- Sn<sub>2</sub>Co (I4/mcm, tetragonal), uniaxial strain ∥ [110]: +3%, transverse dimensions constant: MS2 density of states within about 0.2 eV of the Fermi level 0.432 states/eV per atom
- ordered Sc<sub>0.8</sub>Ga<sub>0.2</sub>N (I4/m, tetragonal): DFT-PBEsol formation energy -1.64 eV per atom
- ordered AlP<sub>0.75</sub>As<sub>0.25</sub> (P-4m2, tetragonal), [100] axis strained uniaxially by -0.8%: DFT-PBEsol volume 21.0 Å³ per atom
- Ga<sub>3</sub>Pt<sub>2</sub>Y (P6/mmm, hexagonal): AM05 volume 17.1 Å³ per atom
- CuCoW (Imm2, orthorhombic), keeping the WCoPt lattice: optB88-vdW density of states within about 0.2 eV of the Fermi level 0.796 states/eV per atom, mean Fermi velocity 2.995 10⁵ m/s
- Mo<sub>9</sub>W<sub>2</sub>Nb (Immm, orthorhombic): optB88-vdW theoretical band gap 0.00 eV
- PtTiSi (P-62m, hexagonal): DFT-r2SCAN shear modulus (Hill average) 100.3 GPa, Young's modulus (Hill average) 258.4 GPa, energy relative to the Pnma structure 44.95 meV/atom, Poisson's ratio (Hill average) 0.288, longitudinal speed of sound in a polycrystal 5.769 km/s, transverse speed of sound in a polycrystal 3.150 km/s
- AuNb (Cmme, orthorhombic): WC density of states within about 0.2 eV of the Fermi level 0.624 states/eV per atom, mean Fermi velocity 5.220 10⁵ m/s
- ordered CsBaAs<sub>0.5</sub>Sb<sub>0.5</sub> (P4mm, tetragonal), external pressure of 0.5 GPa: DFT-HSE06 theoretical smallest direct gap 1.574 eV
- HfReSn2S8 (C2/m): DFT-PBEsol elastic Debye temperature 243.9 K
- CsKLi4LaAcAs4 (Cm): DFT-r2SCAN volume 27.0 Å³ per atom
- In3AlN2Sb2 (Cm): DFT-HSE06 theoretical band gap 0.00 eV
- TiCu4 (I4/m): DFT-PBEsol volume 12.1 Å³ per atom
- ordered In<sub>0.5</sub>Ga<sub>2.5</sub>BP<sub>4</sub> (R3m, rhombohedral): MS-PBEl (remark: doubtful: it includes the strain energy of another functional's geometry) formation energy -0.18 eV per atom
- ScCo3B2 (P6/mmm): MACE-MPA-0 (machine-learned potential) lowest optical phonon at the zone centre (negative if imaginary) 152.1 cm⁻¹
- LuYLaF<sub>3</sub>Br<sub>6</sub> (Cm, monoclinic): rVV10 electron effective mass 0.88 electron masses
- Au<sub>7</sub>Pd (Fm-3m, cubic): DFT-HSE06 (remark: without LO-TO splitting) highest zone-center phonon 156 cm⁻¹
- Pb<sub>6</sub>Se<sub>3</sub>S<sub>2</sub> (C2/m, monoclinic): DFT-r2SCAN density 7.902 g/cm³, mean distance to the nearest neighbour 2.971 Å, lattice constant a 7.213 Å, lattice constant b 12.83 Å, lattice constant c 7.441 Å, β of the conventional cell 109.5 °
- Mg<sub>2</sub>PI (R3m, rhombohedral): PET-OMAD-S (machine-learned potential) (remark: without LO-TO splitting) highest zone-center phonon 301 cm⁻¹
- Rb5H4Cl (Immm): SOGGA formation energy -0.50 eV per atom
- Sb2S2Se (R-3m), at 3 GPa: r2SCAN+D3(BJ) (remark: without LO-TO splitting) highest zone-center phonon 294 cm⁻¹
- RbNaTe (F-43m, cubic): r2SCAN+rVV10 formation energy -1.06 eV per atom
- ordered K<sub>0.5</sub>Na<sub>0.5</sub>InI<sub>1.5</sub>Br<sub>0.5</sub> (Pm, monoclinic): DFT-PBEsol mean electronic relative permittivity 4.540, long-wavelength refractive index (mean over directions) 2.131
- LaCaAsS (R3m, rhombohedral): DFT-PBEsol (remark: doubtful) mean electronic relative permittivity 10.26, long-wavelength refractive index (mean over directions) 3.203